Simulation summary

Si on C's site near the interface of SiO2 on the polar faces of 4H-SiC (model 3), 3.0 Å into the 4H-SiC from interface 2, the C face, (000-1), of 4H-SiC against SiO2, at a site bonded to 4 Si / HSE06 hybrid DFT (remark: one site in one model; one charge is only metastable; this method missed its lab check) / transition level above valence band of amorphous SiO2 (0/-1) 5.95 eV / transition level below conduction band of amorphous SiO2 (0/-1) 1.52 eV